Calculated properties

## YFeO3 (R-3c)
rSCAN results
net moment: 0.99 μB/atom

## CoPtV2Si4 (Pm, monoclinic)
r²SCAN results
remark: doubtful: it relaxed to a cell whose proportions differ from the given one's by over 8%
net moment: 0.09 μB/atom

## FePt4Ni4 (I4/mmm)
r²SCAN results
net moment: 0.88 μB/atom

## NpNi2 (R-3m, rhombohedral), +1.5% strain along [0001], no Poisson relaxation
GGA-PBEsol results
net moment: 0.00 μB/atom
observed: unstrained NpNi2 (Fd-3m): saturation moment per atom = 0.4 μB

## TiAlO3 (R3m)
LDA results
net moment: 0.20 μB/atom

## CsCl-type FeAl, under uniaxial strain of +2% in the [110] direction
GGA-PBEsol results
net moment: 0.35 μB/atom

## gamma′-AlCo3
SCAN results
net moment: 1.12 μB/atom

## MnFe2Pt2Ni5 (P4mm, tetragonal), under uniaxial strain of -3.6% in the [001] direction
revTPSS results
net moment: 1.28 μB/atom

## MoAu5 (P2/m), -1.6% biaxial strain in the (001) plane
GGA-PBEsol results
net moment: 0.00 μB/atom

## FePd7 (Fm-3m), +2.25% biaxial strain in the (110) plane
GGA-PBEsol results
net moment: 0.65 μB/atom

## cubic PbVO3
r²SCAN results
net moment: 0.20 μB/atom

## Cs2RuCl5Br (I4mm, tetragonal), +1.5% strain along [100], no Poisson relaxation
AM05 results
net moment: 0.22 μB/atom

## Sc2MnCo3 (P-3m1, trigonal), lattice fixed to that of Sc2MnRh3
rVV10+SOC results
net moment: 0.80 μB/atom

## BaMoSe3 (P63/mmc), at 1 GPa
r²SCAN results
net moment: 0.30 μB/atom

## CuAlF6 (R-3)
r²SCAN results
net moment: 0.25 μB/atom

## FeCd2Al3Ga3 (P-62m, hexagonal)
PBEsol+SOC results
net moment: 0.05 μB/atom

## BaIrPtO6 (P312, trigonal), under biaxial strain of +1% in the (0001) plane, other dimensions fixed
M06-SX results
net moment: 0.33 μB/atom

## Sc6Ru4FeCo (P4/mmm, tetragonal)
optB88-vdW results
net moment: 0.09 μB/atom

## NaUO3 (Pm-3m, cubic)
r2SCANh results
net moment: 0.20 μB/atom

## Mo2IrCo5 (Amm2), +2.25% shear strain between [010] and [100]
MS-PBEl results
net moment: 0.44 μB/atom

## Hf3TiFe2 (Amm2)
rVV10 results
net moment: 0.14 μB/atom

## Nb2MnCu9 (P4/mmm, tetragonal)
r²SCAN results
remark: not the ground state
net moment: 0.54 μB/atom

## CaNi3SiGe3O12 (R-3)
rSCAN results
net moment: 0.30 μB/atom

## Sr2NiO3Br (P4/nmm)
GGA-PBEsol results
net moment: 0.13 μB/atom

## K2NaUI6 (Fm-3m)
PBEsol+U results
net moment: 0.30 μB/atom

## Cs3FeO4 (I4/mmm, tetragonal)
SCAN+rVV10 results
net moment: 0.62 μB/atom

## Sr2NiTeO6 (Immm, orthorhombic), uud state
GGA-PBEsol results
net moment: 0.07 μB/atom

## B2 CoFe (Pm-3m)
HSEsol results
net moment: 2.47 μB/atom
observed: saturation moment per atom = 2.5 μB (0 K)

## PtCoGeSi (P4mm, tetragonal), lattice fixed to that of PtTiGeSi
r2SCAN+SOC results
net moment: 0.21 μB/atom

## Mn2CoPb (F-43m), on the lattice of Mn2CoGe
r²SCAN results
net moment: 2.07 μB/atom

## NbVBr6 (Fm-3m, cubic), at 3 GPa
SCAN results
net moment: 0.25 μB/atom

## Ca2RuCuO6 (R3, rhombohedral)
HLE16 results
net moment: 0.28 μB/atom